{"formula": "tetragonal Hf₂CN", "sg": "P4/mmm", "xc": "GGA-PBEsol", "density [g/cm³]": 13.52, "mean distance to the nearest neighbour [Å]": 2.274}
{"formula": "tetragonal Si₂CGe", "sg": "P4̄m2", "case": "[110] axis strained uniaxially by +2%", "xc": "GGA-PBEsol", "energy relative to the unstrained cell [meV/atom]": 2.902, "uniaxial stress, positive in tension [GPa]": 3.325}